First-principles data

We ran PBE+MBD-FI on Hf$_{2}$BrCl$_{5}$ [Amm2, orthorhombic] (scheme: MBD-FI, parts: chains) and found that its atomic volume (PBE+MBD-FI) is 27.84 Å³/atom and its binding energy of chains in PBE+MBD-FI is 99 meV/Å.